Simulation summary

r2SCAN predicts that the (211) face of Pd<sub>3</sub>LaO<sub>4</sub> (Pm-3n, cubic) has a surface formation energy of 1.15 J m-2. r2SCAN+rVV10 gives AlZn<sub>2</sub>CuS<sub>4</sub> (I-42m, tetragonal) a bulk modulus of 86 GPa. r2SCAN+rVV10 predicts that the (0001) face of Hg<sub>2</sub>Ca (P6/mmm, hexagonal) has a surface formation energy of 0.83 J m-2. PBEsol gives Ga<sub>3</sub>ZnTh<sub>2</sub> (Fmmm, orthorhombic) a shear elastic modulus of 70 GPa and an elastic modulus (E) of 171 GPa. the study of adsorption in HSE06 (starting from r2SCAN's structures) gives the (100) face of Ag<sub>2</sub>GeS<sub>3</sub> (Cmc2<sub>1</sub>, orthorhombic) a CO adsorption energy (HSE06) of -0.16 eV. r2SCAN predicts that Au<sub>2</sub>AcNa (Fm-3m, cubic) has a formation energy per atom of -0.65 eV per atom. r2SCAN predicts that FeTaSi (Pnma, orthorhombic) has a crystallographic density D<sub>x</sub> of 10.76 g cm⁻³, a formation energy with respect to competing phases of -69 meV atom⁻¹, an E<sub>coh</sub> of 6.29 eV per atom and a density of states at the Fermi level of 0.57 per eV per atom. r2SCAN gives ZrCl (Fm-3m, cubic) a crystallographic density D<sub>x</sub> of 5.80 g cm⁻³, an E<sub>coh</sub> of 3.89 eV per atom and a density of states at the Fermi level of 0.86 per eV per atom. an estimate of Ce³⁺'s light (r2SCAN+U ΔSCF and a learned potential's force constants, scaled to measurement) predicts that tetragonal BaO<sub>2</sub> has an estimated Ce³⁺ 5d→4f emission energy of 2.76 eV. r2SCAN predicts that Al<sub>4</sub>CdAs<sub>3</sub>PSe (R3m, rhombohedral) has a formation energy per atom of -0.66 eV per atom. r2SCAN gives Sc5SiSe4 (I4/m) a total magnetic moment per atom of 0.00 μB/atom. r2SCAN+rVV10 predicts that the (11-2) face of brannerite-type V<sub>2</sub>MgO<sub>6</sub> (C2/m, monoclinic) has a surface formation energy of 1.10 J m-2. r2SCAN predicts that KNaPrNbO5 (P4/nmm) (remark: 4f moments left out) has a total magnetic moment per atom of 0.00 μB/atom. r2SCAN+rVV10 predicts that NaSnSbTe3 (P3m1) has an atomic volume of 31.5 Å3/atom. r2SCAN gives Bi<sub>4</sub>RbSe<sub>7</sub> (C2/m, monoclinic) a bulk modulus of 20 GPa. r2SCAN gives the (110) face of Be<sub>3</sub>Co<sub>4</sub>Ti (P4/mmm, tetragonal) (spin-paired calculation) a surface formation energy of 2.98 J m-2. r2SCAN predicts that Hg<sub>3</sub>Pd<sub>13</sub> (I4/mmm, tetragonal) has a crystallographic density D<sub>x</sub> of 13.03 g cm⁻³, a formation energy with respect to competing phases of 4 meV atom⁻¹, an E<sub>coh</sub> of 3.54 eV per atom and a density of states at the Fermi level of 0.98 per eV per atom. r2SCAN predicts that CaGeSe<sub>2</sub> (P2<sub>1</sub>/c, monoclinic) has a clamped-ion permittivity ε<sub>∞</sub> computed with the r2SCAN functional of 9.30. r2SCAN predicts that the (01-15) face of Ir<sub>3</sub>La (R-3m, rhombohedral) has a surface formation energy of 1.90 J m-2. an optimally tuned hybrid (PBE-based, with a spin-orbit correction) gives MgCu<sub>2</sub>SiSeS<sub>3</sub> (Cm, monoclinic) an excess of the minimum direct energy gap over E<sub>g</sub> as predicted by the optimally tuned hybrid of 0.00 eV. r2SCAN predicts that the (331) surface of LuAg2Cd (Fm-3m) has a work function of 3.90 eV. r2SCAN predicts that the (013) surface of Nb12InSn3 (Pmmm) has a surface formation energy of 2.09 J m-2. HSE06 gives Lu2W3O12 (Pbcn) a total magnetic moment per atom of 0.00 μB/atom. r2SCAN+rVV10 gives NaCl-type BaO a crystallographic density D<sub>x</sub> of 6.06 g cm⁻³, a formation energy with respect to competing phases of -513 meV atom⁻¹ and an E<sub>coh</sub> of 5.37 eV per atom. In the lab, it shows a density of 5.992 g/cm³ and a cohesive energy of 5.12 eV per atom (atomization enthalpy at 298 K, from measured heats, thermochemical cycle).